According to r²SCAN, N substituting for Si, plus added H, near the SiO2/Si(001) interface in structural model 3 (3.9 Å into the Si from interface 1) (remark: one site in one model; not checked against measurements) has a binding energy (positive if bound) relative to a free H atom (charge 0 before and after) of 3.27 eV, a binding energy (positive if bound) relative to a free H atom (Fermi level at the VBM of Si) of 3.27 eV, a binding energy (positive if bound) relative to a free H atom (Fermi level at mid-gap of Si) of 3.27 eV and a binding energy (positive if bound) relative to a free H atom (Fermi level at the CBM of Si) of 2.95 eV.
According to HISS, C on Si's site with added H near the interface of SiO2 on 4H-SiC(11-20) (0.9 Å into the 4H-SiC from interface 1) (remark: one site in one model; its depth differs with its charge; not checked against measurements) has a binding energy (positive if bound) relative to a free H atom (charge 0 before and after) of 2.10 eV.
According to HISS, F on N's site with added H near the interface of SiO2 on the polar faces of GaN (3.2 Å into the GaN from interface 1, the Ga face, (0001), of GaN against SiO2) (remark: one site in one model; an unsure charge correction; its depth differs with its charge; not checked against measurements) has a binding energy (positive if bound) relative to a free H atom (Fermi level at the VBM of GaN) of 3.61 eV.
According to r²SCAN, N on O's site with added H near the interface of amorphous Al2O3 on amorphous InGaZnO4 (0.2 Å into the amorphous InGaZnO4 from interface 1) (remark: one site in one model; includes a wider rearrangement of the stack; the passivant doesn't stay bonded at the defect; not checked against measurements) has a binding energy (positive if bound) relative to a free H atom (charge +3 before and after) of 3.54 eV.
According to r²SCAN, N_O with added H near the a-HfO2/a-In3GaZn2O8 interface (2.6 Å into the amorphous In3GaZn2O8 from interface 1) (remark: one site in one model; includes a wider rearrangement of the stack; its depth differs with its charge; the passivant doesn't stay bonded at the defect; not checked against measurements) has a binding energy (positive if bound) relative to a free H atom (charge +4 before and after) of 2.90 eV and a binding energy (positive if bound) relative to a free H atom (charge +3 before and after) of 3.48 eV.
At the HISS level, C on N's site with added H near the interface of Si3N4 on the polar faces of GaN (3.9 Å into the GaN from interface 1, the Ga face, (0001), of GaN against Si3N4) (remark: one site in one model; not checked against measurements) shows a binding energy (positive if bound) relative to a free H atom (charge 0 before and after) of 3.41 eV, a binding energy (positive if bound) relative to a free H atom (Fermi level at the VBM of GaN) of 3.41 eV, a binding energy (positive if bound) relative to a free H atom (Fermi level at mid-gap of GaN) of 2.64 eV and a binding energy (positive if bound) relative to a free H atom (Fermi level at the CBM of GaN) of 0.61 eV.
At the HSE06+D3(BJ) level, the oxygen-vacancy–hydrogen complex near the interface of amorphous-HfO2-capped monolayer MoS2 (1.1 Å into the amorphous HfO2 from interface 1) (remark: one site in one model; the defect moves or rebonds away from this site; a lower structure may be missing; the passivant doesn't stay bonded at the defect; includes a wider rearrangement of the stack; not checked against measurements) shows a binding energy (positive if bound) relative to a free H atom (charge +2 before and after) of -1.71 eV, a binding energy (positive if bound) relative to a free H atom (Fermi level at the VBM of monolayer MoS2) of 4.64 eV, a binding energy (positive if bound) relative to a free H atom (Fermi level at mid-gap of monolayer MoS2) of 3.58 eV and a binding energy (positive if bound) relative to a free H atom (Fermi level at the CBM of monolayer MoS2) of 2.52 eV.
According to HISS, a near-interface V_Si decorated with H at the Si2N2O–Si(001) interface (3.5 Å into the Si from interface 1) (remark: one site in one model; a nearby site is lower; a lower state of another sort isn't counted; a broken-symmetry spin state; not checked against measurements) has a binding energy (positive if bound) relative to a free H atom (charge -1 before and after) of 3.36 eV and a binding energy (positive if bound) relative to a free H atom (Fermi level at the CBM of Si) of 3.36 eV.